Calculated properties

Q: What does rev-vdW-DF2 give for atomic H adsorbed on Al/Co-terminated CoAl(110) precovered with 3.3 N(CH3)2 per nm² (surface cell area 0.91 nm²)?
A: The shortest bond from adsorbate H to surface Co is 1.69 Å.